Relaxed structures from a DFT study of these cases, among others:
- the reaction Y(acac)2* + F* + Hacac(g) → Y(acac)3* + HF(g) at the added Y atom (originally bonded to 6 F) on YF3(010) with one added YF3 unit
- the reaction Y(acac)3* → Y(acac)3(g) at the added Y atom (originally bonded to 6 F) on YF3(010) with one added YF3 unit
- the reaction Y* + 3 F* → YF3(g) at the added Y atom (originally bonded to 6 F) on YF3(010) with one added YF3 unit
- the reaction Y* + 3 F* + 3 Hacac(g) → Y(acac)3(g) + 3 HF(g) at the added Y atom (originally bonded to 6 F) on YF3(010) with one added YF3 unit
- the etch reaction YF3(s) + 3 Hacac(g) → Y(acac)3(g) + 3 HF(g) of bulk YF3 (Pnma)
- the reaction Y(acac)2* + F* + Sn(acac)2(g) → Y(acac)3* + SnF(acac)(g) at the added Y atom (originally bonded to 6 F) on YF3(010) with one added YF3 unit
- the reaction Y* + 3 F* + 3 Sn(acac)2(g) → Y(acac)3(g) + 3 SnF(acac)(g) at the added Y atom (originally bonded to 6 F) on YF3(010) with one added YF3 unit
- the added Y atom (originally bonded to 6 F) carrying 2 acac (the surface has 2 F fewer) on YF3(010) with one added YF3 unit

They can include metastable forms and reference structures, such as a clean host or a free molecule. Learned potentials proposed many of the starting structures, and made any amorphous part.

A slab (C15F108H21O6Y37), relaxed in r2SCAN+rVV10 with the first 36 atoms held:
187
Lattice="13.0249 0 0 4.3416 12.7437 0 0 0 32.5" pbc="T T F"
F 1.567 1.014 6
F 5.909 1.014 6
F 10.25 1.014 6
F 4.946 4.2 6
F 9.287 4.2 6
F 13.629 4.2 6
F 5.909 7.386 6
F 10.25 7.386 6
F 14.592 7.386 6
F 4.946 10.572 6
F 9.287 10.572 6
F 13.629 10.572 6
F 3.89 0.137 7.216
F 8.231 0.137 7.216
F 12.573 0.137 7.216
F 2.623 3.323 7.216
F 6.965 3.323 7.216
F 11.306 3.323 7.216
F 3.889 6.509 7.216
F 8.231 6.509 7.216
F 12.573 6.509 7.216
F 6.965 9.695 7.216
F 11.306 9.695 7.216
F 15.648 9.695 7.216
Y 4.694 2.387 7.258
Y 9.035 2.386 7.258
Y 13.377 2.387 7.258
Y 6.161 5.572 7.258
Y 10.502 5.572 7.258
Y 14.844 5.572 7.258
Y 4.694 8.758 7.258
Y 9.035 8.758 7.258
Y 13.377 8.758 7.258
Y 6.161 11.944 7.258
Y 10.502 11.944 7.258
Y 14.844 11.944 7.258
F 1.611 1.05 8.562
F 5.964 1.059 8.585
F 10.299 1.059 8.569
F 9.237 4.236 8.584
F 13.579 4.244 8.568
F 4.897 4.251 8.566
F 5.965 7.422 8.58
F 10.302 7.431 8.569
F 14.639 7.425 8.569
F 4.895 10.615 8.568
F 9.241 10.613 8.576
F 13.572 10.62 8.573
F 8.171 2.139 9.435
F 12.501 2.138 9.377
F 3.803 2.156 9.358
F 2.698 5.328 9.383
F 7.033 5.316 9.421
F 11.383 5.332 9.377
F 3.813 8.506 9.37
F 8.17 8.513 9.407
F 12.504 8.519 9.388
F 7.041 11.69 9.384
F 11.37 11.711 9.414
F 15.721 11.703 9.378
Y 2.444 0.822 10.643
Y 6.808 0.835 10.745
Y 11.135 0.838 10.678
F 1.795 3.049 10.674
F 6.127 3.042 10.694
F 10.493 3.055 10.704
Y 4.077 4.04 10.665
Y 8.398 4.008 10.741
Y 12.734 4.015 10.669
F 4.725 6.228 10.686
F 9.057 6.23 10.702
F 13.406 6.231 10.684
Y 2.459 7.199 10.671
Y 6.811 7.187 10.714
Y 11.146 7.208 10.669
F 6.133 9.402 10.683
F 10.487 9.427 10.692
F 14.824 9.413 10.681
Y 4.051 10.377 10.662
Y 8.412 10.397 10.703
Y 12.722 10.403 10.69
F 4.725 12.593 10.685
F 9.058 12.614 10.697
F 13.402 12.612 10.697
F 3.838 2.123 11.862
F 12.555 2.113 11.944
F 11.363 5.328 11.946
F 3.849 8.475 11.939
F 15.714 11.688 11.939
F 2.701 5.312 11.974
F 7.043 5.308 12.04
F 8.154 8.527 11.988
F 12.511 8.511 11.971
F 7.029 11.696 11.972
F 11.393 11.716 12.026
F 8.122 2.171 12.066
F 1.726 1.099 12.81
F 10.342 1.092 12.78
F 13.541 4.248 12.778
F 10.307 7.446 12.768
F 14.672 7.438 12.786
F 4.894 10.588 12.766
F 9.266 10.632 12.833
F 13.581 10.613 12.782
F 5.947 1.048 12.904
F 4.927 4.175 12.855
F 9.227 4.247 12.874
F 5.97 7.369 12.851
F 12.67 0.08 14.024
Y 4.417 2.291 13.964
Y 14.891 11.946 14.044
F 8.363 0.167 14.11
Y 13.336 2.364 14.075
F 11.326 3.326 14.1
F 2.51 3.358 14.11
Y 10.55 5.59 14.075
Y 14.801 5.587 14.092
F 12.618 6.514 14.096
Y 4.668 8.731 14.065
Y 9.047 8.778 14.09
Y 13.392 8.772 14.085
F 6.937 9.662 14.147
F 15.659 9.667 14.06
Y 6.148 11.908 14.094
F 3.875 0.059 14.194
F 3.869 6.399 14.188
F 8.243 6.562 14.21
F 11.337 9.725 14.177
Y 9.106 2.394 14.288
Y 6.211 5.541 14.272
Y 10.588 11.942 14.29
F 7.105 3.424 14.465
F 10.583 1.004 15.298
F 10.384 7.436 15.314
F 4.911 10.552 15.349
F 1.564 1.03 15.352
F 5.649 1.296 15.443
F 4.905 3.967 15.394
F 13.568 4.198 15.359
F 5.759 7.41 15.408
F 14.583 7.404 15.372
F 9.209 10.512 15.401
F 13.762 10.546 15.354
F 9.518 4.313 15.474
O 11.486 11.959 16.309
O 8.241 1.908 16.471
H 8.874 7.064 16.664
H 7.241 7.754 16.7
O 6.911 5.122 16.81
Y 6.179 2.847 17.032
H 10.783 2.394 17.293
C 7.988 7.219 17.282
C 12.268 11.776 17.266
C 8.957 1.325 17.399
H 1.499 3.452 17.367
H 11.613 9.743 17.401
O 4.045 3.066 17.688
C 7.479 5.872 17.69
C 8.8 0.016 17.802
H 13.318 10.008 17.848
C 12.307 10.413 17.906
H 9.401 11.066 17.888
C 10.009 2.182 18.035
C 3.128 2.266 18.069
H 8.281 7.811 18.146
O 5.695 0.943 18.153
C 1.761 2.856 18.243
C 3.342 0.915 18.35
H 9.576 3.141 18.322
C 4.618 0.329 18.399
H 1.002 2.093 18.41
H 2.489 0.31 18.623
H 13.781 12.429 18.61
C 9.078 11.622 18.773
H 10.47 1.702 18.896
O 6.997 3.28 19.033
C 7.709 5.524 19.03
H 12.043 10.485 18.964
H 1.778 3.535 19.1
H 8.139 11.205 19.131
H 9.849 11.508 19.537
C 7.472 4.289 19.634
H 8.157 6.289 19.648
C 7.818 4.088 21.081
H 8.563 3.292 21.158
H 6.929 3.738 21.609
H 8.198 4.989 21.556

A slab (C15F108H21O6Y37), relaxed in r2SCAN+rVV10 with the first 36 atoms held:
187
Lattice="13.0249 0 0 4.3416 12.7437 0 0 0 32.5" pbc="T T F"
F 1.567 1.014 6
F 5.909 1.014 6
F 10.25 1.014 6
F 4.946 4.2 6
F 9.287 4.2 6
F 13.629 4.2 6
F 5.909 7.386 6
F 10.25 7.386 6
F 14.592 7.386 6
F 4.946 10.572 6
F 9.287 10.572 6
F 13.629 10.572 6
F 3.89 0.137 7.216
F 8.231 0.137 7.216
F 12.573 0.137 7.216
F 2.623 3.323 7.216
F 6.965 3.323 7.216
F 11.306 3.323 7.216
F 3.889 6.509 7.216
F 8.231 6.509 7.216
F 12.573 6.509 7.216
F 6.965 9.695 7.216
F 11.306 9.695 7.216
F 15.648 9.695 7.216
Y 4.694 2.387 7.258
Y 9.035 2.386 7.258
Y 13.377 2.387 7.258
Y 6.161 5.572 7.258
Y 10.502 5.572 7.258
Y 14.844 5.572 7.258
Y 4.694 8.758 7.258
Y 9.035 8.758 7.258
Y 13.377 8.758 7.258
Y 6.161 11.944 7.258
Y 10.502 11.944 7.258
Y 14.844 11.944 7.258
F 1.618 1.054 8.561
F 5.963 1.056 8.576
F 10.298 1.058 8.574
F 9.237 4.242 8.584
F 13.58 4.243 8.569
F 4.897 4.252 8.571
F 5.962 7.425 8.583
F 10.303 7.434 8.569
F 14.64 7.427 8.57
F 4.892 10.614 8.568
F 9.238 10.608 8.573
F 13.579 10.613 8.575
F 8.159 2.146 9.403
F 12.503 2.134 9.384
F 3.813 2.157 9.365
F 2.699 5.333 9.391
F 7.035 5.326 9.418
F 11.386 5.335 9.378
F 3.811 8.509 9.379
F 8.168 8.505 9.411
F 12.506 8.518 9.389
F 7.036 11.686 9.379
F 11.374 11.696 9.399
F 15.719 11.705 9.386
Y 2.456 0.829 10.641
Y 6.817 0.832 10.701
Y 11.125 0.837 10.698
F 6.124 3.046 10.707
F 1.798 3.057 10.673
F 10.49 3.054 10.694
Y 4.068 4.044 10.678
Y 8.391 4.006 10.738
Y 12.735 4.015 10.671
F 4.723 6.242 10.698
F 9.061 6.236 10.711
F 13.41 6.234 10.683
Y 2.456 7.203 10.68
Y 6.804 7.189 10.727
Y 11.147 7.211 10.668
F 6.132 9.4 10.684
F 10.485 9.423 10.695
F 14.829 9.414 10.692
Y 4.047 10.382 10.664
Y 8.402 10.386 10.688
Y 12.736 10.393 10.691
F 4.728 12.591 10.685
F 9.058 12.599 10.674
F 13.4 12.595 10.679
F 3.832 2.135 11.888
F 11.376 5.338 11.944
F 8.159 2.123 11.995
F 12.528 2.127 11.953
F 2.704 5.341 11.991
F 7.023 5.324 12.015
F 3.854 8.474 11.961
F 8.142 8.532 12.007
F 12.529 8.504 11.974
F 7.031 11.694 11.958
F 11.389 11.694 12.004
F 15.717 11.683 11.959
F 5.936 1.005 12.808
F 10.283 1.041 12.808
F 1.686 1.093 12.77
F 9.232 4.248 12.845
F 13.566 4.264 12.784
F 14.694 7.432 12.819
F 10.322 7.469 12.776
F 4.902 10.573 12.762
F 9.25 10.622 12.827
F 13.579 10.613 12.803
F 4.841 4.253 12.86
F 5.979 7.389 12.937
F 12.634 0.12 14.026
Y 4.546 2.322 13.981
Y 6.137 11.945 14.049
Y 13.357 2.387 14.074
F 2.56 3.335 14.107
F 6.961 3.341 14.054
F 11.345 3.309 14.088
Y 10.563 5.593 14.058
Y 14.847 5.57 14.125
F 12.631 6.517 14.123
Y 4.663 8.75 14.088
Y 9.053 8.756 14.118
Y 13.396 8.76 14.104
F 15.643 9.659 14.102
Y 14.873 11.944 14.094
F 3.886 0.077 14.153
F 8.251 0.086 14.231
F 8.241 6.572 14.165
F 6.952 9.708 14.205
F 11.339 9.73 14.172
Y 10.53 11.938 14.162
Y 9.051 2.397 14.287
Y 6.223 5.481 14.26
F 3.952 6.451 14.32
F 1.568 1.011 15.317
F 10.462 0.961 15.35
F 5.818 1.16 15.343
F 10.336 7.412 15.342
F 4.839 10.619 15.297
F 13.608 4.202 15.367
F 9.537 4.312 15.407
F 14.61 7.391 15.394
F 9.306 10.548 15.412
F 13.697 10.539 15.395
F 4.94 3.858 15.473
O 5.9 7.51 15.683
F 8.147 2.202 16.23
O 7.097 4.989 16.323
C 6.606 7.869 16.716
H 6.793 10 16.72
Y 6.219 2.514 17.237
C 7.746 5.691 17.152
C 7.577 7.083 17.308
C 6.341 9.212 17.327
H 12.38 10.732 17.337
H 5.271 9.414 17.36
O 4.038 1.923 17.482
O 6.521 0.259 17.64
H 4.152 6.718 17.576
H 1.819 0.774 17.663
H 8.992 4.052 17.714
H 0.864 2.264 17.889
C 3.002 2.547 17.877
H 10.732 10.476 17.906
C 2.953 3.929 18.118
C 8.656 5.004 18.117
H 8.129 7.536 18.12
C 1.774 1.732 18.17
C 11.707 10.877 18.189
O 5.28 4.291 18.272
H 1.985 4.373 18.308
C 4.091 4.729 18.286
H 6.758 9.272 18.329
H 9.512 5.637 18.354
C 11.587 12.353 18.446
C 3.921 6.206 18.516
H 2.908 6.474 18.808
H 8.101 4.815 19.041
H 12.11 10.331 19.04
O 7.262 2.416 19.186
H 1.732 1.561 19.25
H 4.639 6.552 19.261
C 7.946 0.179 19.526
C 7.92 1.537 19.835
H 12.875 12.267 20.153
H 9.424 2.79 20.659
C 8.7 2.051 21.011
H 9.224 1.263 21.547
H 8.022 2.57 21.692

A slab (C15F108H21O6Y37), relaxed in r2SCAN+rVV10 with the first 36 atoms held:
187
Lattice="13.0249 0 0 4.3416 12.7437 0 0 0 32.5" pbc="T T F"
F 1.567 1.014 6
F 5.909 1.014 6
F 10.25 1.014 6
F 4.946 4.2 6
F 9.287 4.2 6
F 13.629 4.2 6
F 5.909 7.386 6
F 10.25 7.386 6
F 14.592 7.386 6
F 4.946 10.572 6
F 9.287 10.572 6
F 13.629 10.572 6
F 3.89 0.137 7.216
F 8.231 0.137 7.216
F 12.573 0.137 7.216
F 2.623 3.323 7.216
F 6.965 3.323 7.216
F 11.306 3.323 7.216
F 3.889 6.509 7.216
F 8.231 6.509 7.216
F 12.573 6.509 7.216
F 6.965 9.695 7.216
F 11.306 9.695 7.216
F 15.648 9.695 7.216
Y 4.694 2.387 7.258
Y 9.035 2.386 7.258
Y 13.377 2.387 7.258
Y 6.161 5.572 7.258
Y 10.502 5.572 7.258
Y 14.844 5.572 7.258
Y 4.694 8.758 7.258
Y 9.035 8.758 7.258
Y 13.377 8.758 7.258
Y 6.161 11.944 7.258
Y 10.502 11.944 7.258
Y 14.844 11.944 7.258
F 1.611 1.05 8.562
F 5.965 1.06 8.586
F 10.298 1.06 8.569
F 9.237 4.236 8.585
F 13.579 4.244 8.569
F 4.898 4.251 8.568
F 5.965 7.421 8.58
F 10.302 7.431 8.569
F 14.637 7.423 8.569
F 4.896 10.614 8.567
F 9.241 10.614 8.575
F 13.571 10.621 8.573
F 8.172 2.139 9.439
F 12.5 2.139 9.376
F 3.805 2.157 9.359
F 2.701 5.327 9.383
F 7.034 5.317 9.422
F 11.381 5.331 9.378
F 3.812 8.503 9.369
F 8.17 8.513 9.405
F 12.503 8.519 9.387
F 7.042 11.691 9.384
F 11.369 11.713 9.414
F 15.722 11.701 9.375
Y 2.445 0.824 10.644
Y 6.809 0.837 10.749
Y 11.14 0.835 10.675
F 1.797 3.048 10.674
F 6.132 3.045 10.697
F 10.493 3.053 10.711
Y 4.079 4.04 10.67
Y 8.397 4.01 10.742
Y 12.732 4.014 10.671
F 4.725 6.228 10.691
F 9.056 6.232 10.703
F 13.403 6.229 10.684
Y 2.455 7.196 10.671
Y 6.811 7.189 10.713
Y 11.146 7.208 10.669
F 6.131 9.401 10.68
F 10.486 9.428 10.69
F 14.82 9.411 10.676
Y 4.049 10.375 10.657
Y 8.413 10.397 10.702
Y 12.72 10.404 10.69
F 4.726 12.592 10.684
F 9.06 12.616 10.699
F 13.403 12.613 10.696
F 3.844 2.122 11.864
F 12.563 2.106 11.942
F 11.359 5.329 11.946
F 3.84 8.477 11.936
F 15.711 11.68 11.935
F 2.698 5.307 11.972
F 7.037 5.314 12.041
F 8.153 8.529 11.985
F 12.508 8.511 11.971
F 7.03 11.697 11.972
F 11.391 11.72 12.026
F 8.124 2.175 12.075
F 1.737 1.1 12.813
F 10.35 1.084 12.773
F 13.537 4.246 12.776
F 10.308 7.45 12.767
F 14.666 7.437 12.786
F 4.892 10.587 12.758
F 9.264 10.633 12.828
F 13.576 10.608 12.783
F 5.952 1.058 12.918
F 4.94 4.163 12.873
F 9.216 4.254 12.88
F 5.965 7.382 12.852
F 12.683 0.072 14.01
Y 4.405 2.285 13.976
Y 14.891 11.935 14.043
F 8.378 0.158 14.108
Y 13.339 2.359 14.08
F 11.329 3.323 14.071
F 2.506 3.36 14.102
Y 10.547 5.595 14.077
Y 14.791 5.583 14.093
F 12.614 6.513 14.098
Y 4.647 8.739 14.058
Y 9.046 8.778 14.09
Y 13.382 8.771 14.09
F 6.928 9.656 14.148
F 15.643 9.67 14.062
Y 6.151 11.901 14.088
F 3.89 0.054 14.203
F 3.859 6.386 14.163
F 8.237 6.576 14.198
F 11.332 9.729 14.18
Y 9.141 2.385 14.274
Y 6.2 5.569 14.268
Y 10.576 11.945 14.293
F 7.126 3.445 14.533
F 1.583 1.018 15.347
F 10.626 0.999 15.283
F 10.385 7.433 15.316
F 4.898 10.557 15.339
F 4.872 3.962 15.427
F 13.567 4.19 15.358
F 5.692 7.416 15.412
F 14.582 7.404 15.372
F 9.201 10.508 15.391
F 13.743 10.547 15.363
F 5.653 1.353 15.47
F 9.548 4.297 15.48
O 11.427 12.01 16.314
O 8.326 1.853 16.429
H 7.33 7.855 16.39
O 7.032 5.269 16.651
Y 6.366 2.99 16.928
H 8.985 7.414 16.9
C 7.933 7.45 17.195
H 11.48 9.767 17.338
C 12.175 11.786 17.29
C 8.999 1.264 17.379
H 11.072 1.655 17.632
C 7.519 6.049 17.551
H 10.044 3.096 17.73
C 13.09 12.725 17.826
C 12.1 10.43 17.939
C 10.12 2.045 18.001
H 7.857 8.105 18.062
H 13.098 10.006 18.061
O 5.634 1.317 18.223
O 4.742 3.922 18.179
H 13.701 12.379 18.651
O 7.528 3.347 18.791
C 7.773 5.691 18.883
H 11.658 10.525 18.935
H 10.11 1.937 19.086
C 4.267 3.629 19.318
H 2.609 4.957 19.347
C 5.083 1.296 19.363
C 7.785 4.405 19.434
H 9.112 11.938 19.432
H 8.102 6.493 19.529
C 4.437 2.391 19.954
C 3.457 4.704 19.987
H 4.068 5.605 20.071
C 9.484 12.726 20.09
H 10.533 12.498 20.3
H 3.979 2.25 20.923
H 9.044 3.579 20.936
C 8.164 4.224 20.876
H 3.095 4.411 20.97
H 8.922 12.727 21.022
H 7.351 3.698 21.382
H 8.367 5.163 21.386

A slab (C15F108H21O6Y37), relaxed in r2SCAN+rVV10 with the first 36 atoms held:
187
Lattice="13.0249 0 0 4.3416 12.7437 0 0 0 32.5" pbc="T T F"
F 1.567 1.014 6
F 5.909 1.014 6
F 10.25 1.014 6
F 4.946 4.2 6
F 9.287 4.2 6
F 13.629 4.2 6
F 5.909 7.386 6
F 10.25 7.386 6
F 14.592 7.386 6
F 4.946 10.572 6
F 9.287 10.572 6
F 13.629 10.572 6
F 3.89 0.137 7.216
F 8.231 0.137 7.216
F 12.573 0.137 7.216
F 2.623 3.323 7.216
F 6.965 3.323 7.216
F 11.306 3.323 7.216
F 3.889 6.509 7.216
F 8.231 6.509 7.216
F 12.573 6.509 7.216
F 6.965 9.695 7.216
F 11.306 9.695 7.216
F 15.648 9.695 7.216
Y 4.694 2.387 7.258
Y 9.035 2.386 7.258
Y 13.377 2.387 7.258
Y 6.161 5.572 7.258
Y 10.502 5.572 7.258
Y 14.844 5.572 7.258
Y 4.694 8.758 7.258
Y 9.035 8.758 7.258
Y 13.377 8.758 7.258
Y 6.161 11.944 7.258
Y 10.502 11.944 7.258
Y 14.844 11.944 7.258
F 1.619 1.056 8.562
F 5.965 1.061 8.572
F 10.299 1.058 8.572
F 4.899 4.248 8.576
F 9.238 4.242 8.585
F 13.578 4.246 8.566
F 5.962 7.424 8.584
F 10.302 7.435 8.567
F 14.642 7.425 8.569
F 4.888 10.614 8.566
F 9.234 10.61 8.57
F 13.579 10.615 8.571
F 8.166 2.146 9.41
F 12.503 2.134 9.382
F 3.818 2.155 9.382
F 2.706 5.325 9.398
F 7.039 5.329 9.42
F 11.382 5.34 9.376
F 3.814 8.504 9.377
F 8.167 8.505 9.411
F 12.505 8.52 9.382
F 7.023 11.686 9.382
F 11.374 11.702 9.396
F 15.719 11.705 9.383
Y 2.451 0.834 10.648
Y 6.803 0.847 10.701
Y 11.128 0.837 10.693
F 1.788 3.057 10.673
F 6.131 3.051 10.693
F 10.492 3.056 10.694
Y 4.079 4.029 10.708
Y 8.393 4.007 10.742
Y 12.731 4.02 10.664
F 4.729 6.234 10.712
F 9.056 6.243 10.715
F 13.415 6.234 10.676
Y 2.462 7.193 10.674
Y 6.804 7.191 10.726
Y 11.144 7.218 10.663
F 6.128 9.402 10.679
F 10.482 9.431 10.688
F 14.831 9.41 10.683
Y 4.043 10.378 10.66
Y 8.395 10.39 10.682
Y 12.74 10.396 10.678
F 4.725 12.592 10.695
F 9.046 12.595 10.654
F 13.403 12.6 10.679
F 3.788 2.132 11.929
F 11.381 5.357 11.941
F 8.138 2.132 12.02
F 12.533 2.13 11.951
F 2.714 5.336 12.004
F 7.019 5.326 12.019
F 3.851 8.469 11.958
F 8.131 8.543 12.01
F 12.526 8.508 11.962
F 7.027 11.7 11.97
F 11.396 11.706 11.989
F 15.713 11.677 11.951
F 5.852 1.004 12.761
F 1.693 1.099 12.799
F 10.303 1.056 12.8
F 9.258 4.262 12.829
F 13.548 4.276 12.775
F 14.686 7.439 12.803
F 10.311 7.485 12.771
F 4.902 10.556 12.763
F 9.254 10.628 12.811
F 13.577 10.614 12.789
F 4.869 4.168 12.885
F 5.984 7.401 12.941
F 12.633 0.106 13.998
Y 4.402 2.234 14.096
Y 13.327 2.402 14.072
F 11.322 3.321 14.09
F 2.508 3.367 14.126
Y 10.554 5.619 14.054
Y 14.824 5.589 14.112
F 12.621 6.542 14.114
Y 4.643 8.736 14.088
Y 9.056 8.779 14.116
Y 13.394 8.77 14.092
F 11.346 9.731 14.141
F 15.634 9.661 14.091
Y 6.107 11.939 14.053
Y 10.573 11.947 14.103
Y 14.872 11.945 14.082
F 3.89 0.01 14.207
F 8.316 0.071 14.2
F 7.115 3.452 14.161
Y 6.224 5.479 14.244
F 8.24 6.586 14.187
F 6.956 9.721 14.24
Y 9.096 2.412 14.298
F 3.936 6.465 14.289
F 6.082 1.205 15.157
F 1.511 1.031 15.318
F 10.513 0.963 15.345
F 10.335 7.442 15.345
F 4.816 10.613 15.301
F 4.978 3.934 15.393
F 13.565 4.236 15.354
F 9.54 4.357 15.421
F 14.605 7.406 15.384
F 13.689 10.542 15.392
F 9.358 10.57 15.41
O 5.874 7.496 15.697
F 8.259 2.215 16.293
O 7.03 4.973 16.443
O 4.067 1.824 16.528
C 6.562 7.86 16.733
H 6.689 9.99 16.722
H 7.898 12.105 16.754
Y 6.243 2.638 17.016
C 7.736 5.706 17.206
C 7.556 7.095 17.325
C 6.274 9.197 17.345
H 6.286 12.672 17.277
H 5.199 9.369 17.396
H 12.248 10.862 17.389
C 7.35 12.659 17.519
O 6.346 0.408 17.601
C 3.545 1.318 17.586
H 9.041 4.1 17.734
H 10.568 10.639 17.868
C 8.729 5.066 18.122
H 8.127 7.576 18.108
C 11.529 11.035 18.198
O 4.782 3.897 18.278
H 9.592 5.719 18.25
H 6.706 9.273 18.34
C 11.42 12.518 18.417
H 7.476 12.156 18.478
C 3.465 2.004 18.799
C 3.958 3.309 19.029
O 7.157 2.609 19.05
H 8.261 4.915 19.099
H 11.881 10.504 19.081
C 7.795 0.371 19.468
H 2.92 1.523 19.6
C 7.788 1.74 19.734
H 3.033 4.99 19.927
H 12.718 12.473 20.114
C 3.503 4.058 20.25
H 9.361 2.929 20.527
H 4.377 4.331 20.845
C 8.571 2.274 20.902
H 2.801 3.493 20.859
H 9.019 1.486 21.503
H 7.916 2.885 21.526
